formula; system; method; remark; result
germanium-doped P6₃mc ZnO with 2.08% substitution on the zinc sublattice (8.8×10²⁰ dopant atoms/cm³); periodic array of neutral dopants, at the undoped r2SCAN lattice, site symmetry 3m, no spin-orbit coupling; LAK on r²SCAN geometries; not checked against measurements; "energy shift of the top of the valence band on doping, with the cores of the host atoms lined up -0.020 eV; spectral weight retained by the valence band edge 89 %; Ge character of the VBM 0.0 %; host-core-aligned shift of the conduction band minimum (CBM) with doping -0.142 eV; conduction-band-edge spectral weight after doping 96 %; CBM weight on Ge 2.8 %"
In2O3 (Ia-3) with Se on 3.12% of the In sites (9.5×10²⁰ cm⁻³); periodic array of neutral dopants, site beside 6 O, at the undoped r2SCAN lattice, site symmetry 1, no spin-orbit coupling; DFT-r2SCAN; "not checked against measurements; another form is close in energy, and other methods may prefer it"; "energy shift of the top of the valence band on doping, with the cores of the host atoms lined up -0.026 eV; spectral weight retained by the valence band edge 86 %; Se character of the VBM 0.1 %; host-core-aligned shift of the conduction band minimum (CBM) with doping 0.181 eV; conduction-band-edge spectral weight after doping 79 %; CBM weight on Se 3.5 %"
heavily doped Si (Fd-3m) with In substituting for 0.781% of the host atoms (3.9×10²⁰ cm⁻³); periodic array of neutral dopants, at the undoped r2SCAN lattice, no spin-orbit coupling; TASK on r²SCAN geometries; not checked against measurements; "energy shift of the top of the valence band on doping, with the cores of the host atoms lined up 0.150 eV; spectral weight retained by the valence band edge 81 %; In character of the VBM 7.3 %; host-core-aligned shift of the conduction band minimum (CBM) with doping 0.027 eV; conduction-band-edge spectral weight after doping 98 %; CBM weight on In 0.6 %"
S-substituted SiGe (F-43m, 3.12% S occupancy on the Si site, 7.3×10²⁰ cm⁻³); ordered alloy, periodic array of neutral dopants, at the undoped r2SCAN lattice, site symmetry -43m, no spin-orbit coupling; HSE06 on r²SCAN geometries; "not checked against measurements; another form is close in energy, and other methods may prefer it; its carriers are neither clearly free nor bound"; "energy shift of the top of the valence band on doping, with the cores of the host atoms lined up -0.101 eV; spectral weight retained by the valence band edge 96 %; S character of the VBM 1.7 %"
2H-MoTe2 (space group P63/mmc) with Br replacing 2.08% of the Te atoms (5.4×10²⁰ cm⁻³); bulk layered crystal, periodic array of neutral dopants, at the undoped r2SCAN+rVV10 lattice, site symmetry m, no spin-orbit coupling; r²SCAN on r²SCAN+rVV10 geometries; "not checked against measurements; another form is close in energy, and other methods may prefer it"; "energy shift of the top of the valence band on doping, with the cores of the host atoms lined up -0.018 eV; spectral weight retained by the valence band edge 98 %; Br character of the VBM 0.2 %; difference in valence band edge energy between spin channels (minority minus majority) 0.028 eV; host-core-aligned shift of the conduction band minimum (CBM) with doping -0.018 eV; conduction-band-edge spectral weight after doping 95 %"
P-substituted CdTe (F-43m, 3.12% P occupancy on the Te site, 4.5×10²⁰ cm⁻³); periodic array of neutral dopants, at the undoped r2SCAN+rVV10 lattice, no spin-orbit coupling; HSE06 on r²SCAN geometries; not checked against measurements; "energy shift of the top of the valence band on doping, with the cores of the host atoms lined up 0.065 eV; spectral weight retained by the valence band edge 97 %; P character of the VBM 3.7 %; host-core-aligned shift of the conduction band minimum (CBM) with doping 0.019 eV; conduction-band-edge spectral weight after doping 100 %; CBM weight on P 1.7 %"
Zn2SnO4 (P4122) with Si on 25% of the Sn sites (3.1×10²¹ cm⁻³); periodic array of neutral dopants, at the undoped r2SCAN lattice, no spin-orbit coupling; HSE06 on r²SCAN geometries; not checked against measurements; "energy shift of the top of the valence band on doping, with the cores of the host atoms lined up 0.116 eV; spectral weight retained by the valence band edge 91 %; Si character of the VBM 0.1 %; host-core-aligned shift of the conduction band minimum (CBM) with doping 0.104 eV; conduction-band-edge spectral weight after doping 99 %; CBM weight on Si 2.7 %"
Pb-substituted SiGe (F-43m, 1.56% Pb occupancy on the Ge site, 3.7×10²⁰ cm⁻³); ordered alloy, periodic array of neutral dopants, at the undoped r2SCAN lattice, no spin-orbit coupling; LAK on r²SCAN geometries; not checked against measurements; "energy shift of the top of the valence band on doping, with the cores of the host atoms lined up 0.031 eV; spectral weight retained by the valence band edge 97 %; Pb character of the VBM 2.3 %; host-core-aligned shift of the conduction band minimum (CBM) with doping 0.000 eV; conduction-band-edge spectral weight after doping 99 %; CBM weight on Pb 1.0 %"
Si (Fd-3m) with Zn on 1.56% of the Si sites (7.7×10²⁰ cm⁻³); periodic array of neutral dopants, at the undoped r2SCAN lattice, no spin-orbit coupling; DFT-r2SCAN; not checked against measurements; "energy shift of the top of the valence band on doping, with the cores of the host atoms lined up 0.308 eV; spectral weight retained by the valence band edge 76 %; Zn character of the VBM 9.8 %; host-core-aligned shift of the conduction band minimum (CBM) with doping 0.088 eV; conduction-band-edge spectral weight after doping 98 %; CBM weight on Zn 1.1 %"
antimony-doped α-Ga2O3, R-3c, with Sb substituting for 1.56% of the Ga atoms (6.5×10²⁰ /cm³); periodic array of neutral dopants, at the undoped r2SCAN lattice, no spin-orbit coupling; TASK on r²SCAN geometries; not checked against measurements; "energy shift of the top of the valence band on doping, with the cores of the host atoms lined up -0.007 eV; spectral weight retained by the valence band edge 98 %; Sb character of the VBM 0.2 %; host-core-aligned shift of the conduction band minimum (CBM) with doping 0.173 eV; conduction-band-edge spectral weight after doping 87 %; CBM weight on Sb 2.4 %"
P-4m2 InAlP2 with 3.4×10²⁰ Mg atoms/cm³ occupying 3.12% of the Al positions; ordered alloy, periodic array of neutral dopants, at the undoped r2SCAN lattice, no spin-orbit coupling; LAK on r²SCAN geometries; not checked against measurements; "energy shift of the top of the valence band on doping, with the cores of the host atoms lined up 0.038 eV; spectral weight retained by the valence band edge 96 %; Mg character of the VBM 0.2 %; host-core-aligned shift of the conduction band minimum (CBM) with doping 0.024 eV; conduction-band-edge spectral weight after doping 99 %; CBM weight on Mg 0.1 %"
SiC (polytype 3C, space group F-43m, dopant Ti, Si-site dopant occupancy 3.12%, concentration 1.5×10²¹ cm⁻³); periodic array of neutral dopants, at the undoped r2SCAN lattice, no spin-orbit coupling; TASK on r²SCAN geometries; not checked against measurements; "energy shift of the top of the valence band on doping, with the cores of the host atoms lined up -0.106 eV; spectral weight retained by the valence band edge 97 %; Ti character of the VBM 2.5 %; host-core-aligned shift of the conduction band minimum (CBM) with doping 0.002 eV; conduction-band-edge spectral weight after doping 91 %; CBM weight on Ti 7.0 %"
ZnSe (F-43m) with Al on 6.25% of the Zn sites (1.4×10²¹ cm⁻³); periodic array of neutral dopants, at the undoped r2SCAN lattice, no spin-orbit coupling; LAK on r²SCAN geometries; not checked against measurements; "energy shift of the top of the valence band on doping, with the cores of the host atoms lined up -0.123 eV; spectral weight retained by the valence band edge 95 %; Al character of the VBM 0.3 %; host-core-aligned shift of the conduction band minimum (CBM) with doping -0.100 eV; conduction-band-edge spectral weight after doping 99 %; CBM weight on Al 3.5 %"
P63mc ZnO containing 1.2×10²¹ cm⁻³ of Ge_Zn substitutional defects (2.78% of Zn sites); periodic array of neutral dopants, at the undoped r2SCAN lattice, site symmetry 3m, no spin-orbit coupling; DFT-r2SCAN; "not checked against measurements; another form is close in energy, and other methods may prefer it"; "energy shift of the top of the valence band on doping, with the cores of the host atoms lined up -0.019 eV; spectral weight retained by the valence band edge 86 %; Ge character of the VBM 0.0 %; host-core-aligned shift of the conduction band minimum (CBM) with doping -0.208 eV; conduction-band-edge spectral weight after doping 95 %; CBM weight on Ge 3.7 %"
P-4m2 Si3Ge with 1.9×10²⁰ As atoms/cm³ occupying 0.521% of the Si positions; ordered alloy, periodic array of neutral dopants, site beside 2 Si and 2 Ge, at the undoped r2SCAN lattice, site symmetry mm2, no spin-orbit coupling; DFT-r2SCAN; "not checked against measurements; another form is close in energy, and other methods may prefer it"; "energy shift of the top of the valence band on doping, with the cores of the host atoms lined up -0.010 eV; spectral weight retained by the valence band edge 99 %; As character of the VBM 0.3 %; host-core-aligned shift of the conduction band minimum (CBM) with doping -0.018 eV; conduction-band-edge spectral weight after doping 100 %; CBM weight on As 0.6 %"
C-substituted AlP (F-43m, 3.12% C occupancy on the P site, 7.6×10²⁰ cm⁻³); periodic array of neutral dopants, at the undoped r2SCAN lattice, no spin-orbit coupling; HSE06 on r²SCAN geometries; not checked against measurements; "energy shift of the top of the valence band on doping, with the cores of the host atoms lined up 0.099 eV; spectral weight retained by the valence band edge 99 %; C character of the VBM 2.1 %; host-core-aligned shift of the conduction band minimum (CBM) with doping 0.064 eV; conduction-band-edge spectral weight after doping 99 %; CBM weight on C 0.7 %"
BAs (F-43m) with O on 3.12% of the As sites (1.1×10²¹ cm⁻³); periodic array of neutral dopants, at the undoped r2SCAN lattice, site symmetry mm2, no spin-orbit coupling; DFT-r2SCAN; "not checked against measurements; another form is close in energy, and other methods may prefer it"; "energy shift of the top of the valence band on doping, with the cores of the host atoms lined up -0.101 eV; spectral weight retained by the valence band edge 74 %; O character of the VBM 2.5 %; difference in valence band edge energy between spin channels (minority minus majority) -0.013 eV"
2H-WS2 (P63/mmc) with Te on 2.08% of the S sites (7.7×10²⁰ cm⁻³); bulk layered crystal, periodic array of neutral dopants, at the undoped r2SCAN+rVV10 lattice, no spin-orbit coupling; LAK on r²SCAN+rVV10 geometries; not checked against measurements; "energy shift of the top of the valence band on doping, with the cores of the host atoms lined up 0.011 eV; spectral weight retained by the valence band edge 99 %; Te character of the VBM 0.7 %; host-core-aligned shift of the conduction band minimum (CBM) with doping -0.023 eV; conduction-band-edge spectral weight after doping 98 %; CBM weight on Te 1.9 %"
rhombohedral (R3m) InGaZnO4 in which 4% of the In is replaced by Ta ([Ta] = 4.9×10²⁰ cm⁻³); crystal with Ga and Zn in separate layers, periodic array of neutral dopants, at the undoped r2SCAN lattice, no spin-orbit coupling; TASK on r²SCAN geometries; not checked against measurements; "energy shift of the top of the valence band on doping, with the cores of the host atoms lined up 0.000 eV; spectral weight retained by the valence band edge 99 %; Ta character of the VBM 0.0 %; host-core-aligned shift of the conduction band minimum (CBM) with doping -0.046 eV; conduction-band-edge spectral weight after doping 99 %; CBM weight on Ta 0.9 %"
BAs (F-43m) with Si on 1.56% of the B sites (5.7×10²⁰ cm⁻³); periodic array of neutral dopants, at the undoped r2SCAN lattice, no spin-orbit coupling; DFT-r2SCAN; not checked against measurements; "energy shift of the top of the valence band on doping, with the cores of the host atoms lined up -0.026 eV; spectral weight retained by the valence band edge 100 %; Si character of the VBM 0.5 %; host-core-aligned shift of the conduction band minimum (CBM) with doping -0.069 eV; conduction-band-edge spectral weight after doping 99 %; CBM weight on Si 2.6 %"
InGaZnO4:Y (R3m, 11.1% substitution on the In site, [Y] = 1.4×10²¹ cm⁻³); crystal with Ga and Zn in separate layers, periodic array of neutral dopants, at the undoped r2SCAN lattice, no spin-orbit coupling; DFT-r2SCAN; not checked against measurements; "energy shift of the top of the valence band on doping, with the cores of the host atoms lined up -0.008 eV; spectral weight retained by the valence band edge 99 %; Y character of the VBM 0.1 %; host-core-aligned shift of the conduction band minimum (CBM) with doping 0.139 eV; conduction-band-edge spectral weight after doping 95 %; CBM weight on Y 0.9 %"
3C-SiC (F-43m) with O on 1.56% of the Si sites (7.6×10²⁰ cm⁻³); periodic array of neutral dopants, at the undoped r2SCAN lattice, site symmetry mm2, no spin-orbit coupling; TASK on r²SCAN geometries; not checked against measurements; "energy shift of the top of the valence band on doping, with the cores of the host atoms lined up 0.022 eV; spectral weight retained by the valence band edge 88 %; O character of the VBM 3.6 %; difference in valence band edge energy between spin channels (minority minus majority) 0.037 eV; host-core-aligned shift of the conduction band minimum (CBM) with doping 0.099 eV; conduction-band-edge spectral weight after doping 95 %"
Te-substituted InSb (F-43m, 1.56% Te occupancy on the Sb site, 2.3×10²⁰ cm⁻³); periodic array of neutral dopants, at the undoped r2SCAN+rVV10 lattice, no spin-orbit coupling; LAK on r²SCAN geometries; not checked against measurements; "energy shift of the top of the valence band on doping, with the cores of the host atoms lined up -0.027 eV; spectral weight retained by the valence band edge 99 %; Te character of the VBM 0.6 %; host-core-aligned shift of the conduction band minimum (CBM) with doping -0.039 eV; conduction-band-edge spectral weight after doping 99 %; CBM weight on Te 0.8 %"
fluorine-doped GeO2 in the rutile (P42/mnm) structure (F on 2.08% of O sites, 1.5×10²¹ F atoms per cm³); periodic array of neutral dopants, at the undoped r2SCAN lattice, no spin-orbit coupling; LAK on r²SCAN geometries; not checked against measurements; "energy shift of the top of the valence band on doping, with the cores of the host atoms lined up -0.059 eV; spectral weight retained by the valence band edge 98 %; F character of the VBM 0.2 %; host-core-aligned shift of the conduction band minimum (CBM) with doping -0.126 eV; conduction-band-edge spectral weight after doping 99 %; CBM weight on F 0.6 %"